Computed values

* In-Ga-O in the amorphous phase (In:Ga at. ratio 1:5), O atom (neighbours Ga at 1.85 Å (which has 4 O), Ga at 1.91 Å (4 O), Ga at 1.96 Å (4 O); 2.23 Å from the defect) at an O vacancy (charge +2; the missing O was bonded to 3 Ga; nearest metals Ga at 1.8 Å, Ga at 2.3 Å, Ga at 2.4 Å, Ga at 2.5 Å and In at 3.5 Å): HSE06 on r2SCAN geometries (remark: such values missed their lab check; a learned potential made the glass) NQCC C_Q for ¹⁷O 6.19 MHz, EFG asymmetry parameter η 0.43
* (10-10) surface of β-phase Si3N4, originally clean, then O-substituted (2 N replaced by 3 O, 0.8 per nm²), recoil ejection of SiO from the surface, outward-normal kick to the whole SiO group incl. shared ligands, 3 Si-N and 1 O-Si bonds to the surface, Si 1.21 Å below the highest atom, 1.32 nm² cell, 0 K: DFT (r2SCAN) mean length of its Si-N bonds to the surface before the kick 1.73 Å, pre-recoil O–Si bond distance between the kicked species and the surface 1.72 Å, pre-kick Si-O bond length in the group 1.72 Å, total Bader charge of the group before recoil 1.49 e, QTAIM charge of the kicked Si atom prior to the kick 3.06 e, pre-recoil average Bader net charge of the nitrogen atoms bonded to it -2.28 e
* O-site N near the a-Al2O3/a-InGaZn4O7 interface, 2.2 Å from interface 1 in a-InGaZn4O7, coordinated by 4 Zn: HISS (remark: one site in one model; shallow levels aren't counted; includes a wider rearrangement of the stack; a more oxidized form may be more stable) thermodynamically stable charge state with E_F at the valence band maximum of amorphous InGaZn4O7 5 e, q at E_F = E_CBM of amorphous InGaZn4O7 -1 e
* SiO2(101) surface (α-cristobalite) bearing 4.9 OH/nm² as single silanols, reaction O-Y(C5H5)2* + O3 → O-Y(C5H5)(C5H5O3)* (oxidant's insertion; following O-H* + YCp3 → O-Y(C5H5)2* + CpH; the grafted Y is bonded to one O and one OH of the surface), 1.63 nm² simulation cell: transition-state theory on HSE06-D3(BJ)//r2SCAN+rVV10 (remark: not checked against measurements; one determinant describes ozone poorly) log₁₀ of the rate of crossing the barrier from the gas, per free site, in s⁻¹, at p = 1 Torr and T = 100 °C 0.9, log₁₀ of the rate of crossing the barrier from the gas, per free site, in s⁻¹, at p = 1 Torr and T = 200 °C 0.9, log₁₀ of the rate of crossing the barrier from the gas, per free site, in s⁻¹, at p = 1 Torr and T = 300 °C 0.9, log₁₀ of the rate of crossing the barrier from the gas, per free site, in s⁻¹, at p = 1 Torr and T = 400 °C 1.0
* unmodified tantalum (110), ordered monolayer of the phosphonic acid C7H9O3P (R-PO(OH)2 → RPO3H* + ½ H2, R = benzyl), 3.72 molecules/nm², 2 per cell: optB88-vdW on rev-vdW-DF2 geometries (remark: not checked against measurements) reaction energy per molecule relative to the uncoated surface and gas-phase molecules (negative = favorable) -3.80 eV
* zincblende SiGe, Cu incorporated on the Si sublattice (Cu_Si), ordered compound, not a random alloy, M_tot(q = 0) = 1 μB, M_tot(q = -1) = 0 μB: hybrid DFT (HSE06) (remark: the spin is unsure) trap level E_t − E_v (−/0) 0.29 eV, trap depth E_c − E_t (−/0) 0.80 eV
* non-crystalline In–Ga–Zn oxide with [In]:[Ga]:[Zn] = 4:1:1, nearest metal to an H on metal at an O vacancy holding one H (charge -1; with two electrons trapped on metals): r2SCAN ΔSCF (remark: not checked against measurements; a learned potential made the glass; most sites may ionize in a larger cell; some sites aren't minima in HSE06; most sites are probably less stable than at charge +1) Ga 2p XPS BE shift variability between sites where the probed atom is Ga (1 SD, n = 4) 0.09 eV
* reaction Ni(Cp)* → Ni(cyclo[CCHCHCHCH])* + H* on Al-terminated NiAl(100): RPBE//rev-vdW-DF2 (remark: this method puts whole depositions too far uphill) reaction energy at infinite separation of the adsorbed species 0.47 eV
* freestanding ZrO2 membrane with (101) faces and 6 cation layers, derived from the tetragonal P42/nmc polymorph, orientation given for a 3.6 × 3.6 × 5.2 Å bulk cell, uncapped, zinc doping in the second cation plane, 1 Zn in place of Zr with 1 oxygen vacancy per 45 Å² cell: r2SCAN+rVV10 (remark: this method missed its lab check; the doped film is only metastable with the dopants in the middle; includes a rearrangement of a face with the dopants in the middle) energy of segregation from the centre of the film (negative if favourable) -1.097 eV per Zn
* non-crystalline In–Ga–Zn oxide with [In]:[Ga]:[Zn] = 1:3:6, Ga atom (bonded to 4 O; 3.30 Å from the defect) at interstitial H (charge -1; as a hydroxyl; nearest metals Ga at 2.5 Å, Zn at 2.7 Å, Ga at 2.8 Å, Zn at 2.9 Å and In at 2.9 Å): HSE06 on r2SCAN geometries (remark: such values missed their lab check; a learned potential made the glass; metals trap two of the electrons, and in HSE06 such forms are almost never as stable as charge +1; includes a lasting rearrangement of the glass) ⁷¹Ga NMR quadrupolar coupling parameter C_Q -16.5 MHz
* reaction ZrCp2Cl2* + AlCl3* → ZrCp2Cl* + AlCl4* on Al-terminated D023-ZrAl3(110): harmonic transition-state theory on optB88-vdW//rev-vdW-DF2 (remark: the same calculation in rev-vdW-DF2 missed its lab check on barriers; only an estimate, as no saddle converged; further bonds break past the saddle) log10(k_rev/s⁻¹) at 300 °C, per site at unit coverages 8.1
* H-covered 4H-SiC(11-20), reaction SiH2Cl2(g) + H* → SiH2Cl* + HCl(g) (exchange with a surface group; the molecule's Si atom gives one of its own H atoms to the leaving group, and takes the surface's) at a surface Si atom, 1.07 nm² cell: r2SCAN+rVV10 (remark: its k-points omit Γ, so the gap may be too wide) E_HOMO (slab, vs. vacuum, before reaction) -5.60 eV, lowest unoccupied orbital energy of the unreacted slab on the vacuum scale -1.64 eV, energy of the slab's highest occupied state with respect to vacuum after reaction and desorption of any gaseous byproduct -5.94 eV, energy of the slab's lowest unoccupied state relative to the vacuum level after reaction and removal of any gas-phase product -2.04 eV
* OH⁻ attack, with N(CH3)4⁺, on the Si-Si bond of Si(OH)2-Si in water, at an edge site of a ten-atom Si cluster capped with H that models a Si(100) surface, with 3 extra water molecules treated explicitly, 1 mol L⁻¹ preassembled etchant, via an associative pathway: ωB97M-V/C-PCM//B3LYP-D4 (remark: this method missed its lab check; the change with temperature is unreliable) log10 of the per-bond transition state theory rate in s⁻¹ at 80 °C with 1 M preformed etchant complex 4.1
* reaction Si2Cl6* → 2 SiCl3* on Si-terminated C54-TiSi2(111) precovered with 8.8 Si per nm², periodic surface cell of 1.36 square nanometres: harmonic transition-state theory on RPBE//rev-vdW-DF2 (remark: DFT didn't follow the whole path; the reactant is unbound in this method, so this means little) 200 °C forward rate constant, log10(k/s⁻¹) -3.8, 300 °C forward rate constant, log10(k/s⁻¹) -0.9, 400 °C forward rate constant, log10(k/s⁻¹) 1.2
* SnCl2 + Si2Cl6 → Sn(SiCl3)Cl + SiCl4 (silylation, gas phase): transition-state theory with Eckart tunneling on ωB97M-V//ωB97X-D3(BJ) (remark: not checked against measurements) log10(k_∞/k_coll) at 100 °C -23.3, log10(k_∞/k_coll) at 200 °C -19.7, log10(k_∞/k_coll) at 300 °C -17.3, log10(k_∞/k_coll) at 400 °C -15.6
* monoclinic hafnium oxide (space group P21/c, #14), defect pair of Si incorporated on the Hf sublattice and Ta incorporated on the Hf sublattice (Si_Hf–Ta_Hf), charge 0, spin 1/2, about C1 symmetry, nucleus: O with 1 Si at 1.67 Å and 2 Hf at 2.11 to 2.17 Å, 1.67 Å from the atom with the most spin: PBEsol on HSE06 geometries ¹⁷O Fermi contact term -47.7 MHz, electron–nuclear dipolar coupling constant T for ¹⁷O (A∥ = A_iso + 2T) -8.81 MHz, oxygen-17 quadrupole coupling constant (QCC) -2.75 MHz, Voronoi spin population of the atom 0.056 electrons